{"compound": "α-cristobalite SiO2(101) surface with 4.9 single silanol groups per nm²", "system": "O atom (in H5O3Si2; bonded to O and Si; accepting an H bond from O) of the adsorbed product of the step O-SiH2(SiH3)* + O3 → O-SiH(SiH3)(OOOH)* (earlier: Si3H8 binds at O-H and loses SiH3 as SiH4), 0.61 nm⁻² coverage", "method": "r2SCAN+rVV10", "remark": "the product may have lower forms", "O–O bond length [angstrom]": 1.48, "d(O–Si) [angstrom]": 1.68, "accepted H-bond length (H···acceptor, O donor) [angstrom]": 2.22, "vertical offset Δz from the highest non-H atom of the pre-adsorption surface [angstrom]": 1.8}